Computed values

Crystal	Space group	Functional	Remark	Excess enthalpy over a mechanical mixture of P-31m BaBi2O6 and P-31m BaBi2S6 [meV atom⁻¹]
Ba1 Bi2 O4 S2	#5	r2SCAN+D3(BJ)	doubtful: it includes the strain energy of another functional's geometry	-12.81